{"compound": "Al substituting for W at the (103)[010] symmetric tilt grain boundary in C11b WSi2", "system": "substituting for W on the boundary plane, one solute atom per 1.00 nm²", "method": "r2SCAN meta-GGA", "remark": "not checked against measurements", "E_seg relative to a substitutional site in bulk WSi2 (negative if bound) [eV]": 0.12}